Computed values

Compound	Space group	lab value	Method	Result
monoclinic ScAg3Hg2	C2/m, monoclinic	-	r²SCAN	density 11.09 g/cm³; energy above competing phases 47 meV/atom; cohesive energy 2.40 eV/atom; states at Fermi level 0.31 per eV per atom
rhombohedral Ca4As2Se	R-3m, rhombohedral	-	r²SCAN	density 3.29 g/cm³; energy above competing phases 59 meV/atom; cohesive energy 3.96 eV/atom
tetragonal Ni12Ge3Te2	I4mm, tetragonal	-	r2SCAN+rVV10	density 9.13 g/cm³; cohesive energy 4.69 eV/atom; states at Fermi level 0.352 per eV per atom
trigonal Lu3C	P-3m1, trigonal	-	r2SCAN+D4	density 9.79 g/cm³; energy above competing phases 26 meV/atom; states at Fermi level 0.52 per eV per atom
La2Ir3Ga	R-3m	-	r²SCAN	density 13.36 g/cm³; energy above competing phases 16 meV/atom; cohesive energy 6.15 eV/atom; states at Fermi level 0.39 per eV per atom
tetragonal Ba2YCu3O6	-	density 6.19 g/cm³ (tetragonal oxygen-defect perovskite, single crystal, X-ray density from cell, single-crystal X-ray diffraction)	r2SCAN+U	density 6.12 g/cm³; energy above competing phases -10 meV/atom
LaSn4Te2	P-3m1	-	r²SCAN	density 5.33 g/cm³; energy above competing phases 82 meV/atom; cohesive energy 3.70 eV/atom; states at Fermi level 0.02 per eV per atom
rhombohedral Ca2MgSnTe4	R-3m, rhombohedral	-	r2SCAN+rVV10	density 4.98 g/cm³; energy above competing phases 47 meV/atom; cohesive energy 3.71 eV/atom
orthorhombic Zr5In7Al5Sn3	F222, orthorhombic	-	LDA	density 7.40 g/cm³; energy above competing phases 48 meV/atom; states at Fermi level 0.23 per eV per atom
Nb2Ge	Pnnm	-	r²SCAN	density 8.21 g/cm³; energy above competing phases 64 meV/atom; cohesive energy 6.03 eV/atom; states at Fermi level 0.43 per eV per atom
triclinic BaSrAsF	P-1, triclinic	-	r²SCAN	density 4.62 g/cm³; energy above competing phases 38 meV/atom; cohesive energy 4.29 eV/atom
hexagonal MgTa2N3	P63/mcm, hexagonal	-	r²SCAN	density 11.60 g/cm³; energy above competing phases -64 meV/atom; cohesive energy 6.74 eV/atom; states at Fermi level 0.00 per eV per atom
Zn2Be3O5	Cmc21	-	r2SCAN+rVV10	density 4.65 g/cm³; energy above competing phases 39 meV/atom; cohesive energy 5.37 eV/atom
rhombohedral SiB6	R-3m, rhombohedral	SiB6 (Pnnm): density 2.43 g/cm³ (theoretical density)	r²SCAN	density 2.36 g/cm³; energy above competing phases 63 meV/atom; states at Fermi level 0.06 per eV per atom
monoclinic Sc3Pt7Si4	C2/m, monoclinic	-	r²SCAN	density 12.04 g/cm³; energy above competing phases 26 meV/atom; cohesive energy 6.15 eV/atom; states at Fermi level 0.40 per eV per atom
Sr2YSe3	I4/mmm	-	r2SCAN+rVV10	density 5.02 g/cm³; energy above competing phases 56 meV/atom; cohesive energy 4.94 eV/atom; states at Fermi level 0.29 per eV per atom
monoclinic Cu6Al19Se32	Cm, monoclinic	-	r²SCAN	density 4.23 g/cm³; energy above competing phases 13 meV/atom; cohesive energy 3.90 eV/atom; states at Fermi level 0.15 per eV per atom
tetragonal Ca4SnAs4	P-421c, tetragonal	-	r²SCAN	density 3.83 g/cm³; energy above competing phases 57 meV/atom; cohesive energy 3.65 eV/atom
NiGeAs	Pmn21	-	r²SCAN	density 7.30 g/cm³; energy above competing phases 37 meV/atom; cohesive energy 3.99 eV/atom; states at Fermi level 0.18 per eV per atom
3R-NbS2	-	density 4.4 g/cm³ (rhombohedral, 298 K)	vdW-DF-cx	density 4.60 g/cm³; energy above competing phases 13 meV/atom; states at Fermi level 0.91 per eV per atom
hexagonal CdZn14Al	P-6m2, hexagonal	-	r2SCAN+rVV10	density 7.34 g/cm³; energy above competing phases 38 meV/atom; cohesive energy 1.75 eV/atom; states at Fermi level 0.15 per eV per atom
MgSeO3·3H2O	P213	-	r²SCAN	density 2.42 g/cm³; cohesive energy 3.80 eV/atom
orthorhombic K2MgO2	Ibam, orthorhombic	-	r²SCAN	density 2.65 g/cm³; energy above competing phases 11 meV/atom; cohesive energy 3.71 eV/atom
monoclinic LiVO3	P21/c, monoclinic	LiVO3 (monoclinic, C2/c): density 3.0005 g/cm³	r2SCAN+U	density 2.99 g/cm³
RbK3Cu12Se8	Pm	-	r²SCAN	density 5.56 g/cm³; energy above competing phases 25 meV/atom; cohesive energy 3.44 eV/atom
orthorhombic Ti4W6O25	Cmmm, orthorhombic	-	r2SCAN+U	density 6.23 g/cm³; energy above competing phases 14 meV/atom; states at Fermi level 0.08 per eV per atom
orthorhombic La2ScTiGe2	Immm, orthorhombic	-	r²SCAN	density 5.70 g/cm³; energy above competing phases 25 meV/atom; cohesive energy 4.82 eV/atom; states at Fermi level 0.62 per eV per atom
Li2Al2W3TeO16	P1	-	r²SCAN	density 6.79 g/cm³; energy above competing phases 40 meV/atom; cohesive energy 5.75 eV/atom
trigonal In2SeS2	P-3m1, trigonal	-	r2SCAN+rVV10	density 4.86 g/cm³; energy above competing phases 32 meV/atom; cohesive energy 3.52 eV/atom
TcAs2	Pnnm	-	optB88-vdW	density 7.68 g/cm³; energy above competing phases 47 meV/atom; states at Fermi level 0.95 per eV per atom
orthorhombic Mo2O3	Pbca, orthorhombic	-	r2SCAN+U	density 6.73 g/cm³; energy above competing phases 11 meV/atom
Zr12ZnAl3	Im-3m	-	r²SCAN	density 6.19 g/cm³; energy above competing phases 2 meV/atom; cohesive energy 5.30 eV/atom; states at Fermi level 0.78 per eV per atom